* a-InGaZnO4 (low density, 5.24 g/cc), O atom (neighbours Ga at 1.94 Å (which has 5 O), Zn at 1.97 Å (4 O), Zn at 2.09 Å (4 O), In at 2.16 Å (5 O)), pristine structure from quench run 1, 1 eV line broadening, absolute energy scale set by the measured peak of ZnO: r2SCAN with half a core hole (remark: such values missed their lab check; a learned potential made the glass) O K-edge absorption threshold (taken at a cross-section of 0.25 Mb) 531.80 eV, center of gravity of the O K-edge absorption from 528 to 548 eV 539.13 eV, energy of the 1st of 3 peaks in the oxygen K-edge X-ray absorption spectrum 534.3 eV, energy of the 2nd of 3 maxima in the oxygen K-edge X-ray absorption spectrum 537.2 eV, energy of the 3rd of 3 peaks in the O K-edge XAS spectrum 541.6 eV